| Compound | Space group | Theory | Result |
|---|---|---|---|
| hexagonal BaAuAs | P6_3/mmc, hexagonal | r2SCAN+rVV10 | imaginary part of the interband dielectric function at 0.5 eV 10; imaginary part of the interband dielectric function at 0.75 eV 11; imaginary part of the interband dielectric function at 1 eV 9.9; imaginary part of the interband dielectric function at 1.25 eV 6.9; imaginary part of the interband dielectric function at 1.5 eV 7.9; imaginary part of the interband dielectric function at 2 eV 12 |
| tetragonal Nb3Si2 | P4/mbm, tetragonal | r²SCAN | imaginary part of the interband dielectric function at 3 eV 16; imaginary part of the interband dielectric function at 5 eV 10 |
| orthorhombic Sc2NiSi | Amm2, orthorhombic | r²SCAN | imaginary part of the interband dielectric function at 0.5 eV 26; imaginary part of the interband dielectric function at 0.75 eV 36; imaginary part of the interband dielectric function at 1 eV 45; imaginary part of the interband dielectric function at 1.25 eV 27; imaginary part of the interband dielectric function at 1.5 eV 24; imaginary part of the interband dielectric function at 2 eV 18 |
| orthorhombic La2Ni4Ga3 | Cmce, orthorhombic | r²SCAN | imaginary part of the interband dielectric function at 3 eV 14; imaginary part of the interband dielectric function at 5 eV 8.7 |
| hexagonal NbRhP | P-62m, hexagonal | r²SCAN | imaginary part of the interband dielectric function at 3 eV 18; imaginary part of the interband dielectric function at 5 eV 10 |
| orthorhombic La5Al | Cmmm, orthorhombic | r²SCAN | imaginary part of the interband dielectric function at 3 eV 8.0; imaginary part of the interband dielectric function at 5 eV 4.9 |
| tetragonal ZrIn3 | I4/mmm, tetragonal | r²SCAN | imaginary part of the interband dielectric function at 0.5 eV 16; imaginary part of the interband dielectric function at 0.75 eV 16; imaginary part of the interband dielectric function at 1 eV 12; imaginary part of the interband dielectric function at 1.25 eV 17; imaginary part of the interband dielectric function at 1.5 eV 22; imaginary part of the interband dielectric function at 2 eV 32 |
| monoclinic Ag2SbCl8 | C2/m, monoclinic | r2SCAN+rVV10 | imaginary part of the interband dielectric function at 3 eV 1.5; imaginary part of the interband dielectric function at 5 eV 1.2 |
| PtAuZn2 | I4/mmm | r²SCAN | imaginary part of the interband dielectric function at 0.5 eV 41; imaginary part of the interband dielectric function at 0.75 eV 21; imaginary part of the interband dielectric function at 1 eV 15; imaginary part of the interband dielectric function at 1.25 eV 13; imaginary part of the interband dielectric function at 1.5 eV 11; imaginary part of the interband dielectric function at 2 eV 7.4 |
| hexagonal Mg2TaAlB8 | P6/mmm, hexagonal | r²SCAN | imaginary part of the interband dielectric function at 0.5 eV 24; imaginary part of the interband dielectric function at 0.75 eV 23; imaginary part of the interband dielectric function at 1 eV 23; imaginary part of the interband dielectric function at 1.25 eV 17; imaginary part of the interband dielectric function at 1.5 eV 15; imaginary part of the interband dielectric function at 2 eV 12 |
| Zr2TiC3 | P-3m1 | r²SCAN | imaginary part of the interband dielectric function at 3 eV 13; imaginary part of the interband dielectric function at 5 eV 9.8 |
| tetragonal W5Ge3 | I4/mcm, tetragonal | r²SCAN | imaginary part of the interband dielectric function at 0.5 eV 89; imaginary part of the interband dielectric function at 0.75 eV 68; imaginary part of the interband dielectric function at 1 eV 58; imaginary part of the interband dielectric function at 1.25 eV 46; imaginary part of the interband dielectric function at 1.5 eV 31; imaginary part of the interband dielectric function at 2 eV 22 |
| tetragonal Ca2Pt3AuSn4 | P-4m2, tetragonal | r²SCAN | imaginary part of the interband dielectric function at 3 eV 5.8; imaginary part of the interband dielectric function at 5 eV 6.9 |
| orthorhombic WMnRhIr | Pmmm, orthorhombic | r²SCAN | imaginary part of the interband dielectric function at 3 eV 29; imaginary part of the interband dielectric function at 5 eV 10 |
| monoclinic Ca8CuGa2 | C2/m, monoclinic | r²SCAN | imaginary part of the interband dielectric function at 0.5 eV 53; imaginary part of the interband dielectric function at 0.75 eV 47; imaginary part of the interband dielectric function at 1 eV 30; imaginary part of the interband dielectric function at 1.25 eV 23; imaginary part of the interband dielectric function at 1.5 eV 20; imaginary part of the interband dielectric function at 2 eV 11 |
| Zn2InGa2 | I4/mmm | r²SCAN | imaginary part of the interband dielectric function at 3 eV 9.1; imaginary part of the interband dielectric function at 5 eV 1.9 |
| Pt5AlP | P4/mmm | r²SCAN | imaginary part of the interband dielectric function at 3 eV 16; imaginary part of the interband dielectric function at 5 eV 7.0 |
| tetragonal NiPd4Ag | P4/mmm, tetragonal | r²SCAN | imaginary part of the interband dielectric function at 3 eV 9.9; imaginary part of the interband dielectric function at 5 eV 5.0 |
| HfCoNi2 | P4/mmm | r²SCAN | imaginary part of the interband dielectric function at 0.5 eV 21; imaginary part of the interband dielectric function at 0.75 eV 22; imaginary part of the interband dielectric function at 1 eV 23; imaginary part of the interband dielectric function at 1.25 eV 22; imaginary part of the interband dielectric function at 1.5 eV 22; imaginary part of the interband dielectric function at 2 eV 39 |
| Nb2Mn | I4/mmm | r²SCAN | imaginary part of the interband dielectric function at 0.5 eV 59; imaginary part of the interband dielectric function at 0.75 eV 38; imaginary part of the interband dielectric function at 1 eV 28; imaginary part of the interband dielectric function at 1.25 eV 31; imaginary part of the interband dielectric function at 1.5 eV 41; imaginary part of the interband dielectric function at 2 eV 42 |
| cubic Cr6AlSi | Pm-3, cubic | r²SCAN | imaginary part of the interband dielectric function at 3 eV 24; imaginary part of the interband dielectric function at 5 eV 9.9 |
| MnRh5S | P4/mmm | r²SCAN | imaginary part of the interband dielectric function at 3 eV 20; imaginary part of the interband dielectric function at 5 eV 6.7 |
| orthorhombic LaPt3Ge | Cmcm, orthorhombic | r²SCAN | imaginary part of the interband dielectric function at 0.5 eV 53; imaginary part of the interband dielectric function at 0.75 eV 42; imaginary part of the interband dielectric function at 1 eV 33; imaginary part of the interband dielectric function at 1.25 eV 34; imaginary part of the interband dielectric function at 1.5 eV 23; imaginary part of the interband dielectric function at 2 eV 17 |
| hexagonal TiCuZn | P-62m, hexagonal | r²SCAN | imaginary part of the interband dielectric function at 3 eV 11; imaginary part of the interband dielectric function at 5 eV 10 |
| Pt4Zn4Ga3 | Immm | r²SCAN | imaginary part of the interband dielectric function at 0.5 eV 76; imaginary part of the interband dielectric function at 0.75 eV 44; imaginary part of the interband dielectric function at 1 eV 33; imaginary part of the interband dielectric function at 1.25 eV 22; imaginary part of the interband dielectric function at 1.5 eV 17; imaginary part of the interband dielectric function at 2 eV 11 |
| Ca4Ni3Cu | Pmm2 | r²SCAN | imaginary part of the interband dielectric function at 0.5 eV 61; imaginary part of the interband dielectric function at 0.75 eV 36; imaginary part of the interband dielectric function at 1 eV 24; imaginary part of the interband dielectric function at 1.25 eV 18; imaginary part of the interband dielectric function at 1.5 eV 17; imaginary part of the interband dielectric function at 2 eV 13 |
| tetragonal Ti3MoC4 | I4/mmm, tetragonal | r²SCAN | imaginary part of the interband dielectric function at 3 eV 21; imaginary part of the interband dielectric function at 5 eV 12 |
| monoclinic AuAsTe | Cm, monoclinic | r2SCAN+rVV10 | imaginary part of the interband dielectric function at 0.5 eV 79; imaginary part of the interband dielectric function at 0.75 eV 45; imaginary part of the interband dielectric function at 1 eV 42; imaginary part of the interband dielectric function at 1.25 eV 32; imaginary part of the interband dielectric function at 1.5 eV 24; imaginary part of the interband dielectric function at 2 eV 17 |
| rhombohedral Zn17Ga2 | R-3m, rhombohedral | r²SCAN | imaginary part of the interband dielectric function at 0.5 eV 201; imaginary part of the interband dielectric function at 0.75 eV 145; imaginary part of the interband dielectric function at 1 eV 89; imaginary part of the interband dielectric function at 1.25 eV 78; imaginary part of the interband dielectric function at 1.5 eV 51; imaginary part of the interband dielectric function at 2 eV 30 |
| orthorhombic MgGaAl14 | Amm2, orthorhombic | r²SCAN | imaginary part of the interband dielectric function at 0.5 eV 221; imaginary part of the interband dielectric function at 0.75 eV 115; imaginary part of the interband dielectric function at 1 eV 117; imaginary part of the interband dielectric function at 1.25 eV 64; imaginary part of the interband dielectric function at 1.5 eV 37; imaginary part of the interband dielectric function at 2 eV 15 |
| Sc2AuAl3 | R-3m | r²SCAN | imaginary part of the interband dielectric function at 3 eV 9.7; imaginary part of the interband dielectric function at 5 eV 12 |
| orthorhombic Y3MgAu3In2 | Amm2, orthorhombic | r²SCAN | imaginary part of the interband dielectric function at 0.5 eV 26; imaginary part of the interband dielectric function at 0.75 eV 25; imaginary part of the interband dielectric function at 1 eV 28; imaginary part of the interband dielectric function at 1.25 eV 35; imaginary part of the interband dielectric function at 1.5 eV 28; imaginary part of the interband dielectric function at 2 eV 20 |